compound; space group; system; theory; remark; result
TaKS3; R3m, no. 160; -; PBE0; -; calculated energy band gap 1.9 eV
AlB12C2; R-3m, no. 166; -; PET-OMAD-S (machine-learned potential); -; E_form 0.0 eV/atom
Sn2La; Cmmm, no. 65; -; PBEsol; -; "lattice parameter a 4.541 Å; lattice parameter b 15.60 Å; c-axis lattice parameter 4.706 Å; mass density 7.500 g cm⁻³; nearest-neighbor distance averaged over all atoms 3.206 Å"
Sb2O4Se; C2/m, no. 12; under an applied pressure of 6 GPa; PBEsol; doubtful; atomic volume 20 Å3/atom
HfSnS4; P3m1; +2% biaxial strain in the (0001) plane; PBE+D3(BJ); -; atomic volume 23 Å3/atom
tungsten dinitride; P-6m2, no. 187; +1% uniaxial strain parallel to [1-100]; HSE06; -; calculated minimum vertical band gap 2.048 eV
LaAsO3; P2_1/m, no. 11; -; RPBE; doubtful: it includes the strain energy of another functional's geometry; E_form -2.2 eV/atom
calcium digermanide; Cmmm, no. 65; -; LDA; -; atomic volume 22 Å3/atom